Simulation summary

surface reaction SiBr<sub>3</sub>Cl(a) → SiBr<sub>3</sub>(a) + Cl(a) on the Si termination of hexagonal MoSi<sub>2</sub>(10-11) by harmonic transition-state theory on rev-vdW-DF2 (remark: this method missed its lab check on barriers; the surface itself rearranges) => log10 of the forward rate constant in s⁻¹ (200 °C) 4.2, log10 of the forward rate constant in s⁻¹ (300 °C) 5.7, log10 of the forward rate constant in s⁻¹ (400 °C) 6.8, log10 of the backward rate constant in s⁻¹ (300 °C, per site at unit coverages) -2.4, log10 of the reaction probability per collision from the gas (300 °C) -7.1
the reaction CH3C(CH2)NC(CH2)NC(CH2)CH3* → CH3C(CH)NC(CH2)NC(CH2)CH3* + H* on Al/Cu-terminated η2-CuAl(001) (axes b < c < a) by harmonic transition-state theory on RPBE//rev-vdW-DF2 => log10 of the forward rate constant in s⁻¹ (200 °C) 3.0, log10 of the forward rate constant in s⁻¹ (300 °C) 4.8, log10 of the forward rate constant in s⁻¹ (400 °C) 6.1, log10 of the backward rate constant in s⁻¹ (300 °C, per site at unit coverages) 4.4
the reaction SiH3Cl* → SiH3* + Cl* on Si-terminated NiSi2(111) precovered with 1.7 PF3 per nm², 1.15 nm² cell by harmonic transition-state theory on optB88-vdW//rev-vdW-DF2 (remark: the same calculation in rev-vdW-DF2 missed its lab check on clean surfaces' barriers; only an estimate, as no saddle converged) => log10 of the forward rate constant in s⁻¹ (200 °C) 6.1, log10 of the forward rate constant in s⁻¹ (300 °C) 7.0, log10 of the forward rate constant in s⁻¹ (400 °C) 7.6
the reaction Ru(Me-amd)2(CO)2* + O* → Ru(Me-amd)(CO)2* + CH3NC(CH3)(O)NCH3* on Ru(0001) precovered with 7.5 O per nm², 1.59 nm² cell, Me-amd: N,N'-dimethylacetamidinate by harmonic transition-state theory on rev-vdW-DF2 (remark: this method missed its lab check on clean surfaces' barriers; the barrier may be far too high, as the path may not begin at the reactant's lowest pose; the barrier may be too low, as DFT didn't follow the whole path; a lower path may have been missed; only an estimate, as no saddle converged; may be too fast, as any rise to the separated fragments isn't counted) => log10 of the forward rate constant in s⁻¹ (200 °C, per site at unit coverages) -26.8, log10 of the forward rate constant in s⁻¹ (300 °C, per site at unit coverages) -19.1, log10 of the forward rate constant in s⁻¹ (400 °C, per site at unit coverages) -13.7
reaction Rh(C2H4)2(Cp)* → Rh(C2H4)2* + (Cp)* on Rh(111) precovered with 5.1 O per nm², slab cell with a surface area of 1.57 nm² by harmonic transition-state theory on RPBE//rev-vdW-DF2 (remark: only an estimate, as no saddle converged; may be too fast, as any rise to the separated fragments isn't counted) => log10 of the forward rate constant in s⁻¹ (200 °C) -3.2, log10 of the forward rate constant in s⁻¹ (300 °C) -0.5, log10 of the forward rate constant in s⁻¹ (400 °C) 1.4
CH<sub>3</sub>* → CH<sub>2</sub>* + H* on Co/Si-terminated CoSi<sub>2</sub>(110) by harmonic transition-state theory on RPBE//rev-vdW-DF2 => log10 of the forward rate constant in s⁻¹ (200 °C) 5.9, log10 of the forward rate constant in s⁻¹ (300 °C) 7.1, log10 of the forward rate constant in s⁻¹ (400 °C) 7.9, log10 of the backward rate constant in s⁻¹ (300 °C, per site at unit coverages) 7.4
surface reaction SiHCl<sub>3</sub>(ad) → SiCl<sub>3</sub>(ad) + H(ad) on the Si termination of C54-TiSi<sub>2</sub>(111) in the presence of 10.3 preadsorbed Cl atoms per nm², slab cell with a surface area of 1.36 nm² by harmonic transition-state theory on optB88-vdW//rev-vdW-DF2 (remark: the same calculation in rev-vdW-DF2 missed its lab check on clean surfaces' barriers; the surface itself rearranges; the layer rearranges into a lower form than its reference; the layer has a lower arrangement that the search missed; the barrier may be too high, as the path starts above the reactants' lowest state; counts from the reactant's rearranged layer; the top may be too high, as its layer is in a higher form than the reactant's; may include a further rebuilding of the surface; a lower path, on which other bonds change too, may exist; may be too fast, as any rise to the separated fragments isn't counted) => log10 of the forward rate constant in s⁻¹ (200 °C) -3.7, log10 of the forward rate constant in s⁻¹ (300 °C) -0.8, log10 of the forward rate constant in s⁻¹ (400 °C) 1.3
reaction Ir(chd)* → Ir* + chd* on Ir(211), chd: 1,3-cyclohexadiene by harmonic transition-state theory on RPBE//rev-vdW-DF2 (remark: the barrier may be too low, as DFT didn't follow the whole path; the barrier may be far too high, as the path may not begin at the reactant's lowest pose; the saddle is mainly another motion than the bond's breaking) => log10 of the forward rate constant in s⁻¹ (200 °C) 2.0, log10 of the forward rate constant in s⁻¹ (300 °C) 3.9, log10 of the forward rate constant in s⁻¹ (400 °C) 5.2, log10 of the backward rate constant in s⁻¹ (300 °C, per site at unit coverages) 2.2
SiH(CH<sub>3</sub>)<sub>3</sub>* decomposition to Si(CH<sub>3</sub>)<sub>3</sub>* and H* on the (110) face of molybdenum carrying 2.3 acetylacetonate groups per square nanometer, 1.75 nm² cell, acac: acetylacetonate by harmonic transition-state theory on rev-vdW-DF2 (remark: this method missed its lab check on clean surfaces' barriers; the layer has a lower arrangement that the search missed; may be too fast, as any rise to the separated fragments isn't counted) => log10 of the forward rate constant in s⁻¹ (200 °C) 5.1, log10 of the forward rate constant in s⁻¹ (300 °C) 6.0, log10 of the forward rate constant in s⁻¹ (400 °C) 6.7, log10 of the reaction probability per collision from the gas (300 °C, if the layer doesn't block it) -6.3
splitting of surface-bound Si<sub>2</sub>H<sub>6</sub> into adsorbed SiH<sub>3</sub>SiH<sub>2</sub> and one hydrogen adatom on the silicon-terminated (110) face of Mo<sub>3</sub>Si precovered with 7.4 bromine atoms per square nanometer, slab cell with a surface area of 1.35 nm² by harmonic transition-state theory on rev-vdW-DF2 (remark: this method missed its lab check on clean surfaces' barriers; the layer rearranges into a higher form than its reference, and a lower one may exist) => log10 of the forward rate constant in s⁻¹ (200 °C) 1.9, log10 of the forward rate constant in s⁻¹ (300 °C) 3.4, log10 of the forward rate constant in s⁻¹ (400 °C) 4.6, log10 of the reaction probability per collision from the gas (300 °C, if the layer doesn't block it) -9.2
the reaction Si3H8* → SiH3SiHSiH3* + H* on Ni-terminated δ-Ni2Si(100) (axes b < a < c) precovered with 13.4 Si per nm², 1.05 nm² cell by harmonic transition-state theory on optB88-vdW//rev-vdW-DF2 (remark: the same calculation in rev-vdW-DF2 missed its lab check on clean surfaces' barriers) => log10 of the forward rate constant in s⁻¹ (200 °C) 6.9, log10 of the forward rate constant in s⁻¹ (300 °C) 7.9, log10 of the forward rate constant in s⁻¹ (400 °C) 8.5, log10 of the reaction probability per collision from the gas (300 °C) -2.7
RuH_ad → Ru_ad + H_ad on RuAl (110) (Al/Ru termination) by harmonic transition-state theory on rev-vdW-DF2 (remark: this method missed its lab check on barriers) => log10 of the forward rate constant in s⁻¹ (200 °C) 13.0, log10 of the forward rate constant in s⁻¹ (300 °C) 13.1, log10 of the forward rate constant in s⁻¹ (400 °C) 13.1, log10 of the backward rate constant in s⁻¹ (300 °C, per site at unit coverages) 10.0
reaction H2* → 2 H* on Al/Sc-terminated Al3Sc(111) precovered with 16.4 Al per nm², slab cell with a surface area of 1.16 nm² by harmonic transition-state theory on r2SCAN+rVV10//rev-vdW-DF2 (remark: the same calculation in rev-vdW-DF2 missed its lab check on clean surfaces' barriers) => log10 of the forward rate constant in s⁻¹ (200 °C) 2.8, log10 of the forward rate constant in s⁻¹ (300 °C) 3.9, log10 of the forward rate constant in s⁻¹ (400 °C) 4.8, log10 of the reaction probability per collision from the gas (300 °C) -7.4
the reaction SiH3N(CH3)2* → SiH2N(CH3)2* + H* on Ni/Si-terminated NiSi(111) precovered with 7.8 Ni per nm², 1.16 nm² cell by harmonic transition-state theory on rev-vdW-DF2 (remark: this method missed its lab check on clean surfaces' barriers; an adsorbed state may be short-lived; it may split as it lands; may be too fast, as any rise to the separated fragments isn't counted) => log10 of the forward rate constant in s⁻¹ (200 °C) 13.0, log10 of the forward rate constant in s⁻¹ (300 °C) 13.1, log10 of the forward rate constant in s⁻¹ (400 °C) 13.1
reaction Ni(Me-amd)* + H* → Ni* + HMe-amd* on Al-terminated Ni2Al3(10-11), HMe-amd: N,N'-dimethylacetamidine, Me-amd: N,N'-dimethylacetamidinate by harmonic transition-state theory on rev-vdW-DF2 (remark: this method missed its lab check on barriers) => log10 of the forward rate constant in s⁻¹ (200 °C, per site at unit coverages) -4.7, log10 of the forward rate constant in s⁻¹ (300 °C, per site at unit coverages) -1.8, log10 of the forward rate constant in s⁻¹ (400 °C, per site at unit coverages) 0.2, log10 of the backward rate constant in s⁻¹ (300 °C, per site at unit coverages) 3.3
the reaction TiBr4* + H* → TiBr3* + HBr* on Al-terminated γ-TiAl(110) precovered with 8.8 H per nm², 1.37 nm² cell by harmonic transition-state theory on RPBE//rev-vdW-DF2 (remark: the layer rearranges into a higher form than its reference, and a lower one may exist; the path's real top is probably higher; only an estimate, as no saddle converged; may be too fast, as any rise to the separated fragments isn't counted) => log10 of the forward rate constant in s⁻¹ (200 °C, per site at unit coverages) -11.4, log10 of the forward rate constant in s⁻¹ (300 °C, per site at unit coverages) -7.0, log10 of the forward rate constant in s⁻¹ (400 °C, per site at unit coverages) -3.8
cyclo[CCHCHCHCH](ads) → cyclo[CCCHCHCH](ads) + H(ads) on Al-terminated ZrAl<sub>3</sub>(110) (D0_23 structure) by harmonic transition-state theory on r2SCAN+rVV10//rev-vdW-DF2 (remark: the same calculation in rev-vdW-DF2 missed its lab check on barriers) => log10 of the forward rate constant in s⁻¹ (200 °C) 4.2, log10 of the forward rate constant in s⁻¹ (300 °C) 5.6, log10 of the forward rate constant in s⁻¹ (400 °C) 6.7, log10 of the backward rate constant in s⁻¹ (300 °C, per site at unit coverages) 4.7
CH<sub>2</sub>CH* → CH<sub>2</sub>C* + H*, Al/Cu-terminated θ-CuAl<sub>2</sub>(101) by harmonic transition-state theory on optB88-vdW//rev-vdW-DF2 (remark: the same calculation in rev-vdW-DF2 missed its lab check on barriers; the surface itself rearranges) => log10 of the forward rate constant in s⁻¹ (200 °C) -2.4, log10 of the forward rate constant in s⁻¹ (300 °C) 0.3, log10 of the forward rate constant in s⁻¹ (400 °C) 2.2, log10 of the backward rate constant in s⁻¹ (300 °C, per site at unit coverages) 3.8
reaction Ni(Me-amd)2* + O* → Ni(CH3NC(CH3)NCH2)(Me-amd)* + OH* on Ni(111), Me-amd: N,N'-dimethylacetamidinate by harmonic transition-state theory on optB88-vdW//rev-vdW-DF2 (remark: the same calculation in rev-vdW-DF2 missed its lab check on barriers; the barrier may be too low, as DFT didn't follow the whole path) => log10 of the forward rate constant in s⁻¹ (200 °C, per site at unit coverages) 2.5, log10 of the forward rate constant in s⁻¹ (300 °C, per site at unit coverages) 4.4, log10 of the forward rate constant in s⁻¹ (400 °C, per site at unit coverages) 5.7, log10 of the backward rate constant in s⁻¹ (300 °C, per site at unit coverages) 4.2
reaction SiCl4* → SiCl3* + Cl* on Si-terminated PtSi(011) (axes b < a < c) precovered with 5.1 Cl per nm², slab cell with a surface area of 1.58 nm² by harmonic transition-state theory on optB88-vdW//rev-vdW-DF2 (remark: the same calculation in rev-vdW-DF2 missed its lab check on clean surfaces' barriers; the barrier may be too high, as the path starts above the reactants' lowest state; the layer rearranges into a higher form than its reference, and a lower one may exist) => log10 of the forward rate constant in s⁻¹ (200 °C) -7.4, log10 of the forward rate constant in s⁻¹ (300 °C) -4.0, log10 of the forward rate constant in s⁻¹ (400 °C) -1.6, log10 of the reaction probability per collision from the gas (300 °C, if the layer doesn't block it) -16.8
surface reaction CH<sub>2</sub>CCH<sub>2</sub>_ads → CH<sub>2</sub>CCH_ads + H_ads on single-crystal Co(0001) by harmonic transition-state theory on r2SCAN+rVV10//rev-vdW-DF2 (remark: the same calculation in rev-vdW-DF2 missed its lab check on barriers; the program warned about an electronic state; the saddle is mainly another motion than the bond's breaking) => log10 of the forward rate constant in s⁻¹ (200 °C) 11.4, log10 of the forward rate constant in s⁻¹ (300 °C) 11.7, log10 of the forward rate constant in s⁻¹ (400 °C) 11.8
surface reaction Nb(CH<sub>3</sub>)<sub>3</sub>Cl<sub>2</sub>(a) → Nb(CH<sub>3</sub>)<sub>2</sub>Cl<sub>2</sub>(a) + CH<sub>3</sub>(a) on Si-terminated NbSi<sub>2</sub>(10-12) with I preadsorbed at 5.2 atoms nm⁻², slab cell with a surface area of 1.53 nm² by harmonic transition-state theory on r2SCAN+rVV10//rev-vdW-DF2 (remark: the same calculation in rev-vdW-DF2 missed its lab check on clean surfaces' barriers; the layer rearranges into a higher form than its reference, and a lower one may exist; may be too fast, as any rise to the separated fragments isn't counted) => log10 of the forward rate constant in s⁻¹ (200 °C) -17.9, log10 of the forward rate constant in s⁻¹ (300 °C) -13.4, log10 of the forward rate constant in s⁻¹ (400 °C) -10.2, log10 of the reaction probability per collision from the gas (300 °C, if the layer doesn't block it) -24.5
the reaction Co(CH3CH(CH3)NCHCHNC(CH3)CH3)(iPr-dad)* → Co(iPr-dad)* + CH3CH(CH3)NCHCHNC(CH3)CH3* on Al/Co-terminated CoAl(110), iPr-dad: 1,4-diisopropyl-1,4-diazabutadiene by harmonic transition-state theory on rev-vdW-DF2 (remark: this method missed its lab check on barriers; the program warned about an electronic state; the barrier may be far too high, as the path may not begin at the reactant's lowest pose) => log10 of the forward rate constant in s⁻¹ (200 °C) 1.9, log10 of the forward rate constant in s⁻¹ (300 °C) 3.9, log10 of the forward rate constant in s⁻¹ (400 °C) 5.3
Hf(NH<sub>3</sub>)I<sub>3</sub>* → Hf(NH<sub>2</sub>)I<sub>3</sub>* + H* on Hf/N-terminated HfN(100) by harmonic transition-state theory on r2SCAN+rVV10//rev-vdW-DF2 (remark: the same calculation in rev-vdW-DF2 missed its lab check on barriers; the barrier may be too low, as DFT didn't follow the whole path) => log10 of the forward rate constant in s⁻¹ (200 °C) 10.2, log10 of the forward rate constant in s⁻¹ (300 °C) 10.5, log10 of the forward rate constant in s⁻¹ (400 °C) 10.8, log10 of the backward rate constant in s⁻¹ (300 °C, per site at unit coverages) -7.4
the reaction Al(C2H5)3* → Al(C2H5)2* + C2H5* on Al/Ir-terminated IrAl(110) precovered with 2.9 CH2CHCH2 per nm², 1.02 nm² cell by harmonic transition-state theory on optB88-vdW//rev-vdW-DF2 (remark: the same calculation in rev-vdW-DF2 missed its lab check on clean surfaces' barriers; an adsorbed state may be short-lived; it may split as it lands; the barrier may be too high, as the path starts above the reactants' lowest state; the layer rearranges into a higher form than its reference, and a lower one may exist; no saddle was found on the path; may be too fast, as any rise to the separated fragments isn't counted) => log10 of the forward rate constant in s⁻¹ (200 °C) -1.7, log10 of the forward rate constant in s⁻¹ (300 °C) 0.7, log10 of the forward rate constant in s⁻¹ (400 °C) 2.5
the reaction Al(CH3)2Cl* → Al(CH3)2* + Cl* on Al/Ni-terminated NiAl(110) precovered with 7.5 Cl per nm², 0.94 nm² cell by harmonic transition-state theory on RPBE//rev-vdW-DF2 (remark: the layer rearranges into a higher form than its reference, and a lower one may exist; an adsorbed state may be short-lived; no saddle was found on the path; may be too fast, as any rise to the separated fragments isn't counted; the reactant is unbound in this method, so this means little) => log10 of the forward rate constant in s⁻¹ (200 °C) 2.2, log10 of the forward rate constant in s⁻¹ (300 °C) 4.2, log10 of the forward rate constant in s⁻¹ (400 °C) 5.6
formation of Mo(NH<sub>2</sub>)(CO)<sub>3</sub>* and CO* from Mo(NH<sub>2</sub>)(CO)<sub>4</sub>* on the Mo/N-terminated (001) facet of β-phase Mo<sub>2</sub>N by harmonic transition-state theory on r2SCAN+rVV10//rev-vdW-DF2 (remark: the same calculation in rev-vdW-DF2 missed its lab check on barriers; a ligand is bound by another atom than usual; the barrier may be far too high, as the path may not begin at the reactant's lowest pose) => log10 of the forward rate constant in s⁻¹ (200 °C) 8.0, log10 of the forward rate constant in s⁻¹ (300 °C) 9.0, log10 of the forward rate constant in s⁻¹ (400 °C) 9.7